According to r2SCAN, SrAu9Al2 in I4_1/amd has an imaginary part of the interband dielectric function at 0.5 eV of 168, an imaginary part of the interband dielectric function at 0.75 eV of 77, an imaginary part of the interband dielectric function at 1 eV of 45, an imaginary part of the interband dielectric function at 1.25 eV of 25, an imaginary part of the interband dielectric function at 1.5 eV of 16 and an imaginary part of the interband dielectric function at 2 eV of 7.5.

According to r2SCAN, Ni5Cu2Ga2 in C2/m has an imaginary part of the interband dielectric function at 3 eV of 10 and an imaginary part of the interband dielectric function at 5 eV of 8.1.

According to r2SCAN, BaAg2In4 in Cmmm has an imaginary part of the interband dielectric function at 3 eV of 10 and an imaginary part of the interband dielectric function at 5 eV of 2.1.

According to r2SCAN, SrMg2CrH8 in P-3m1 has an imaginary part of the interband dielectric function at 0.5 eV of 5.8, an imaginary part of the interband dielectric function at 0.75 eV of 1.4, an imaginary part of the interband dielectric function at 1 eV of 1.1, an imaginary part of the interband dielectric function at 1.25 eV of 0.59, an imaginary part of the interband dielectric function at 1.5 eV of 0.25 and an imaginary part of the interband dielectric function at 2 eV of 0.00.

According to r2SCAN, MgCo4Ge6 in I-42m has an imaginary part of the interband dielectric function at 0.5 eV of 30, an imaginary part of the interband dielectric function at 0.75 eV of 24, an imaginary part of the interband dielectric function at 1 eV of 12, an imaginary part of the interband dielectric function at 1.25 eV of 11, an imaginary part of the interband dielectric function at 1.5 eV of 16 and an imaginary part of the interband dielectric function at 2 eV of 16.

At the r2SCAN level, ScPdGa5 in P4/mmm shows an imaginary part of the interband dielectric function at 0.5 eV of 47, an imaginary part of the interband dielectric function at 0.75 eV of 31, an imaginary part of the interband dielectric function at 1 eV of 27, an imaginary part of the interband dielectric function at 1.25 eV of 26, an imaginary part of the interband dielectric function at 1.5 eV of 25 and an imaginary part of the interband dielectric function at 2 eV of 29.

According to r2SCAN, SrMgGa2Al2 in P-3m1 has an imaginary part of the interband dielectric function at 3 eV of 13 and an imaginary part of the interband dielectric function at 5 eV of 7.2.

At the r2SCAN level, Ni3CuZn2 in P4/mmm shows an imaginary part of the interband dielectric function at 0.5 eV of 50, an imaginary part of the interband dielectric function at 0.75 eV of 43, an imaginary part of the interband dielectric function at 1 eV of 39, an imaginary part of the interband dielectric function at 1.25 eV of 36, an imaginary part of the interband dielectric function at 1.5 eV of 25 and an imaginary part of the interband dielectric function at 2 eV of 15.

At the r2SCAN level, Sc2FeRh in P4/mmm shows an imaginary part of the interband dielectric function at 3 eV of 10 and an imaginary part of the interband dielectric function at 5 eV of 12.

According to r2SCAN, SrRh2P2 in I4/mmm has an imaginary part of the interband dielectric function at 3 eV of 9.6 and an imaginary part of the interband dielectric function at 5 eV of 6.5.

At the r2SCAN level, Na2Sr6Rh in Fm-3m shows an imaginary part of the interband dielectric function at 0.5 eV of 75, an imaginary part of the interband dielectric function at 0.75 eV of 43, an imaginary part of the interband dielectric function at 1 eV of 21, an imaginary part of the interband dielectric function at 1.25 eV of 11, an imaginary part of the interband dielectric function at 1.5 eV of 8.3 and an imaginary part of the interband dielectric function at 2 eV of 4.1.

At the r2SCAN level, Ti4InPN2 in P-6m2 shows an imaginary part of the interband dielectric function at 0.5 eV of 60, an imaginary part of the interband dielectric function at 0.75 eV of 50, an imaginary part of the interband dielectric function at 1 eV of 34, an imaginary part of the interband dielectric function at 1.25 eV of 27, an imaginary part of the interband dielectric function at 1.5 eV of 25 and an imaginary part of the interband dielectric function at 2 eV of 22.

At the r2SCAN level, TaNi2Pt in Cmcm shows an imaginary part of the interband dielectric function at 0.5 eV of 18, an imaginary part of the interband dielectric function at 0.75 eV of 25, an imaginary part of the interband dielectric function at 1 eV of 28, an imaginary part of the interband dielectric function at 1.25 eV of 43, an imaginary part of the interband dielectric function at 1.5 eV of 38 and an imaginary part of the interband dielectric function at 2 eV of 32.

According to r2SCAN, BaMgAg2Au in Imm2 has an imaginary part of the interband dielectric function at 3 eV of 4.9 and an imaginary part of the interband dielectric function at 5 eV of 4.4.

According to r2SCAN, La3Zr in I4/mmm has an imaginary part of the interband dielectric function at 3 eV of 11 and an imaginary part of the interband dielectric function at 5 eV of 3.9.

According to r2SCAN, Ag5Au6Ge in Immm has an imaginary part of the interband dielectric function at 3 eV of 8.1 and an imaginary part of the interband dielectric function at 5 eV of 4.5.